Simulation summary

| Crystal | Space group | Theory | Result |
|---|---|---|---|
| CrKP2S7 | C2 | r2SCAN | density of states effective mass for electrons 6.1 m_0; conduction band effective density of states N_c at 300 K 3.8e+20 cm⁻³; CB1–CB2 separation within the CBM spin channel 0.08 eV; effective hole mass 4.3 m_0; effective hole mass for density of states calculations 3.9 m_0; effective density of states for holes at T = 300 K 1.9e+20 cm⁻³ |
| In2PmCsBr6 | R3 | r2SCAN+rVV10 | density of states effective mass for electrons 4.6 m_0; conduction band effective density of states N_c at 300 K 2.5e+20 cm⁻³; energy offset of the second conduction band from the first 0.05 eV; effective hole mass 2.5 m_0; effective hole mass for density of states calculations 2.1 m_0; effective density of states for holes at T = 300 K 7.8e+19 cm⁻³ |
| NpCd2MgO6 | P21/c | r2SCAN | density of states effective mass for electrons 6.3 m_0; conduction band effective density of states N_c at 300 K 3.9e+20 cm⁻³; CB1–CB2 separation within the CBM spin channel 0.00 eV; energy of the opposite-spin conduction band minimum above the CBM 0.05 eV; effective hole mass for density of states calculations 33 m_0; effective density of states for holes at T = 300 K 4.8e+21 cm⁻³ |
| Ca2SnGeN4 | Pmn21 | r2SCAN | density of states effective mass for electrons 0.23 m_0; conduction band effective density of states N_c at 300 K 2.8e+18 cm⁻³; energy offset of the second conduction band from the first 1.97 eV; effective hole mass 3.4 m_0; effective hole mass for density of states calculations 6.4 m_0; effective density of states for holes at T = 300 K 4.1e+20 cm⁻³ |